Crystal	Space group	Case	Theory	Remark	Result
surface-bound CH3CHCH2 on aluminum-terminated Ni2Al3(10-11)	-	-	rev-vdW-DF2	this method missed its lab check on binding energies	harmonic free energy of adsorption at 10 Pa (200 °C) -0.28 eV; harmonic free energy of adsorption at 10 Pa (300 °C) -0.01 eV; harmonic free energy of adsorption at 10 Pa (400 °C) 0.25 eV
reaction ZrF4* → ZrF3* + F* on Al-terminated D023-ZrAl3(110)	-	-	r2SCAN+rVV10//rev-vdW-DF2	the same calculation in rev-vdW-DF2 missed its lab check	activation barrier from the adsorbed reactant 1.22 eV; energy of the transition state relative to the gas-phase reactant -1.36 eV
amorphous ternary oxide containing gallium and zinc in a mole ratio of 1 to 2	-	H atom (neighbours Zn at 1.58 Å (which has 3 O), Zn at 1.96 Å (4 O); nearest O at 2.61 and 2.62 Å) at interstitial H (charge -1; as H on metal; nearest metals Zn at 1.6 Å, Zn at 2.0 Å, Zn at 2.7 Å, Zn at 2.9 Å and Zn at 3.0 Å)	HSE06 on r2SCAN geometries	such values missed their lab check, which had only other elements; a learned potential made the glass; usually not the lowest form at this charge; includes a lasting rearrangement of the glass	quadrupole coupling C_Q of ²H 0.056 MHz; field-gradient asymmetry η 0.45
cubic boron arsenide	F-43m, #216	interstitial chlorine, charge state +1	r²SCAN	rough, as an atom is too loosely held to be harmonic	on-site force constant of Cl (softest direction) 2.5 eV/Å²; on-site force constant of Cl (intermediate direction) 14.2 eV/Å²; on-site force constant of Cl (stiffest direction) 39.8 eV/Å²
polar orthorhombic (Pca21) Hf0.5Zr0.5O2 with Sc on 3.12% of the cation sites and H on 1.56% of the anion sites	-	zero pressure, single Zr16Hf15ScO63H SQS realization, uniform (no nucleation or domain walls) switching through the tetragonal phase	GGA-PBEsol	not checked against measurements	switching barrier 57.1 meV per formula unit; energy of the reversed state relative to the start, with the dopants left in place 3.8 meV per formula unit; spontaneous polarization (half the charge switched along c) 53.1 μC/cm²
the reaction Ru(EtCp)2* → Ru(EtCp)* + (EtCp)* on Ru(0001) precovered with 3.8 CO per nm²	-	1.59 nm² cell	RPBE//rev-vdW-DF2	any barrier to entering the layer is left out; the saddle is mainly another motion than the bond's breaking	energy of the transition state relative to the gas-phase reactant 2.18 eV
the reaction SiH3Cl* → SiH3* + Cl* on Si-terminated tetragonal WSi2(112) precovered with 4.8 CH3 per nm²	-	1.24 nm² cell	harmonic transition-state theory on rev-vdW-DF2	this method missed its lab check on clean surfaces' barriers; the barrier may be too high, as the path starts above the reactants' lowest state; the surface itself rearranges; the layer rearranges into a higher form than its reference, and a lower one may exist; DFT didn't follow the whole path	log10 of the forward rate constant in s⁻¹ (200 °C) -4.7; log10 of the forward rate constant in s⁻¹ (300 °C) -1.9; log10 of the forward rate constant in s⁻¹ (400 °C) 0.1; log10 of the backward rate constant in s⁻¹ (300 °C, per site at unit coverages) 2.5; log10 of the reaction probability per collision from the gas (300 °C, if the layer doesn't block it) -15.6
amorphous ternary oxide containing gallium and zinc in a mole ratio of 2 to 1	-	O atom (bonded to 3 Ga and 1 Zn; 3.02 Å from the defect) at an O vacancy (charge 0; the missing O was bonded to 3 Ga; nearest metals Ga at 1.5 Å, Ga at 1.9 Å, Ga at 2.2 Å, Ga at 3.1 Å and Zn at 3.4 Å)	r²SCAN	not checked against measurements; a learned potential made the glass; includes a lasting rearrangement of the glass; with the core hole its sign may differ	initial-state O 1s binding-energy shift (relative to its element's mean in the defect-free film) -0.25 eV; initial-state O 1s binding-energy shift (relative to the same atom without the defect) -0.17 eV